Simulation summary

| formula | symmetry | case | method | remark | result |
|---|---|---|---|---|---|
| Pd-Ni-Sn compound PdNiSn | P6̄2m, hexagonal | (101̄0) slab, 6.1 Å film | SG4 | - | electronic DOS in a window of about ±0.2 eV centered on the Fermi energy 0.446 states/eV per atom |
| Mg-Pd-Sn compound Mg₂PdSn₂ | I4₁/amd, tetragonal | - | N12 | - | mean atomic volume 21 Å³/atom |
| Mg-Tl compound Mg₂Tl | P6̄2m, hexagonal | (101̄0) slab, 14.1 Å film | r2SCAN | - | γ_surf 0.6 J/m2 |
| Ti-Mn-Co-Sn compound TiMnCoSn | F4̄3m, cubic | - | PBEsol+DMFT | - | largest long-lived d-shell local moment in the paramagnetic state 0.355 μ_B; largest instantaneous d-shell moment m_inst 1.887 μ_B |
| Sc8 Se1 Si3 Te4 | R3̄m, rhombohedral | neutral Si interstitial, 32-atom cell, from the pure elements | r²SCAN+D3(BJ)-ATM | doubtful: it includes the strain energy of another functional's geometry | formation enthalpy 2.6 eV |
| Pt-Ag compound Pt₃Ag₄ | R3, rhombohedral | - | HSE06 | - | electronic DOS in a window of about ±0.4 eV centered on the Fermi energy 0.411 states/eV per atom |
| Cr-Co compound CrCo₃ | P4/mmm, tetragonal | neutral vacant Cr site, 32-atom cell, Co-rich | r²SCAN+rVV10 | doubtful | formation enthalpy 0.7 eV |
| Ga2AlP2As | Fmmm | - | LDA | - | calculated energy band gap 0.0 eV |
| niobium nickel germanide NbNiGe | Pnma, orthorhombic | (010) slab, 3.7 Å film | SG4 | doubtful: it includes the strain energy of another functional's geometry | γ_surf 2.3 J/m2 |
| Mg-Rh-In compound Mg₅Rh₄In | P4/mmm, tetragonal | - | PBEsol | without LO-TO splitting | highest Γ-point phonon frequency 337 1/cm |
| F1 Nb2 O7 Sb1 | Cmmm, orthorhombic | - | HSE06 | - | mean atomic volume 12 Å³/atom |
| CoPt3 | Pm-3m | Ta substituting for Co, 1 in 8 | HSE06 | doubtful | net spin magnetisation per cell 24.24 μ_B |
| B3 N6 Na1 Sr4 | Im3̄m, cubic | neutral B interstitial, 28-atom cell | r²SCAN+D3(BJ)-ATM | - | calculated width of the largest electronic gap close to E_F 1.270 eV; calculated HOMO-LUMO energy gap ΔE_HL 0.865 eV |
| barium gold tin sulfide BaAu₂SnS₄ | I222, orthorhombic | (010) slab, 7.7 Å film | HSE06 | - | γ_surf 0.1 J/m2 |
| As2 Ga2 In1 Sb1 | I4̄m2, tetragonal | - | r2SCAN | - | unit-cell parameter a 4.222 Å; cell parameter along the c axis 17.94 Å; density 5.462 g/cm^3; average nearest-neighbor distance 2.546 Å; shortest interatomic contact 2.505 Å |
| Li-Ba-Bi compound LiBaBi | P4/nmm, tetragonal | - | PBEsol | without LO-TO splitting | highest Γ-point phonon frequency 324 1/cm |